Simulation summary

compound & space group & system & functional & result \\
\hline
Y8Te & P-62m & Bi substituting for Y (12-fold site), 1 in 24 & vdW-DF3-opt2 & N(E) within ~0.4 eV of E$_{F}$ 1.205 states/eV per atom \\
Cu$_{4}$AgLa$_{2}$Ge$_{3}$ & P$\bar{4}$m2 & - & DFT-HSE06 & N(E) within ~0.4 eV of E$_{F}$ 0.326 states/eV per atom \\
Au$_{3}$Sr$_{2}$ & Cmcm & - & DFT (LDA) & N(E) within ~0.4 eV of E$_{F}$ 0.407 states/eV per atom \\
CuY$_{8}$Te$_{4}$Se$_{3}$ & R$\bar{3}$m & neutral tellurium vacancy defect ($\mathrm{v_{Te}}$) (site 2 of 2), 32-atom supercell & DFT-r2SCAN & N(E) within ~0.4 eV of E$_{F}$ 0.478 states/eV per atom \\
PtCoY$_{2}$C & P4/mmm & zinc substituting for cobalt ($\mathrm{Zn_{Co}}$), 1 of 6 replaced & HSE12 & N(E) within ~0.4 eV of E$_{F}$ 0.356 states/eV per atom \\
Ti3C2Si & P63/mmc & Pd substituting for Si, 1 in 8 & rev-vdW-DF2 & N(E) within ~0.4 eV of E$_{F}$ 0.357 states/eV per atom \\
Cu$_{3}$Au & I4/mmm & neutral copper vacancy defect ($\mathrm{v_{Cu}}$) (site 1 of 2), 32-atom supercell & HSE12s & N(E) within ~0.4 eV of E$_{F}$ 0.232 states/eV per atom \\
Pd5InSe & P4/mmm & Br substituting for Se, 1 in 4 & DFT (LDA) & N(E) within ~0.4 eV of E$_{F}$ 0.459 states/eV per atom \\
Ga$_{3}$Ni$_{2}$Co$_{2}$Hf & P$\bar{4}$m2 & - & LDA+SOC & N(E) within ~0.4 eV of E$_{F}$ 0.707 states/eV per atom \\
Fe$_{2}$WTi$_{3}$ & P4/mmm & - & DFT-r2SCAN & N(E) within ~0.4 eV of E$_{F}$ 0.585 states/eV per atom \\
TaVO$_{4}$ & I4$_{1}$md & - & DFT-PBEsol & N(E) within ~0.4 eV of E$_{F}$ 0.355 states/eV per atom; spin polarization ratio near the Fermi energy 94.03 %; largest local magnetic moment (spin contribution) 1.496 μB \\
CoSn$_{2}$ (cobalt distannide) & I4/mcm & nickel substituting for tin ($\mathrm{Ni_{Sn}}$), Ni doping level: 6.25% & DFT-r2SCAN & N(E) within ~0.4 eV of E$_{F}$ 0.638 states/eV per atom \\